First-principles data

Crystal	Space group	System	Method	Remark	Mean electron effective mass [electron masses]
Hg1 Te5 Zn4	I-4	-	PBEsol	-	0.06
Mg1 O2 Pb1	P4mm	-	r2SCAN+D3(BJ)	-	0.54
S1 Se3 W2	P3m1	-1.5% uniaxial strain along [1-100], other dimensions held	PBE+D3(BJ)	doubtful	0.44
ScIn2AlN4	C2/m	-	r2SCAN	-	0.21
F6 Rb1 Sn1 Tl1	P3m1	on the lattice of CsTlSnF6	PBE	-	1.54
Mg5 S1 Se4	I-4m2	-	PBEsol	-	0.20
tellurium tetrafluoride	P212121	+4.5% shear strain between [001] and [010]	PBE+D3(BJ)	-	1.29
CsPbBr2I	Amm2	-	PBEsol	-	0.16
h-boron nitride	P63/mmc	-	LDA	-	0.50
Br5 Cd1 Cs3	I4/mcm	-	LDA	-	0.40
Sn3Ge3N8	Pm	-2.25% biaxial strain in the (001) plane	mBJ	-	0.26
MgZn5O6	P3m1	+2% biaxial strain in the (0001) plane	PBE	-	0.17
Al3 Ga5 N8	Pmm2	-	LDA	-	0.27
Al3 Ga2 Sb5	I-4m2	at 6 GPa	PW91	-	0.29
Ba2 Bi1 O6 Ta1	Pmm2	-	PBE	-	1.09
MgZnGe2O6	R3	-	PBEsol	-	0.28
Ge3Si3N8	Pm	-	PBEsol	-	0.38
O6 Pb1 Sn2 Sr1	I-42m	-	PBEsol	-	0.43
Hf1 O6 Sn1 Zn2	R3	-	PBE	-	0.28
Al1 B1 N2	P3m1	-	PBEsol+D3(BJ)	-	0.49
ZnCdCu2F8	Cccm	-	PBE	doubtful	3.39
H8 In2 Mg1	P-3m1	-	rev-vdW-DF2	-	0.59
Al3 Ga1 N4	P-43m	-	LDA	-	0.43
Sc3Al2N5	Immm	-	LDA	doubtful	0.33
Br2 Cl1 Cu1 Na2	P3m1	on the lattice of Ag2CuClBr2	PBE	-	0.31
Sn3SiO8	Pmmm	-1% biaxial strain in the (010) plane	r2SCAN+rVV10	-	0.23
Al2 Au2 Se3 Te1	C2	-	PBE	-	0.13
S2 Tl1 Y1	R-3m	-	PBE	-	1.13
MgCdS2	R-3m	-1.6% uniaxial strain along [11-20]	GLLB-SC	doubtful	0.33
PbTiO3	Amm2	on the lattice of PbZrO3	GLLB-SC	-	1.65
BaSrZr2O6	R3m	-	PBE	-	0.55
Li1 P1 Sr1	P-62m	-	PBE	-	0.32